DFT results

formula, symmetry, system, theory, result
CaPb₃Te₄, "Cmmm, #65", -, r2SCAN, minimum swap energy ΔE_swap over pairs of unlike atoms -0.13 eV
O1-nickel dioxide, -, aluminum replacing nickel, "r2SCAN+rVV10, against HSE06's band edges", acceptor level position above Ev 0.31 eV; depth ΔE of the deepest defect level from the closer of Ec and Ev 0.31 eV; photon energy ħω_max at the maximum of the defect emission band 1.97 eV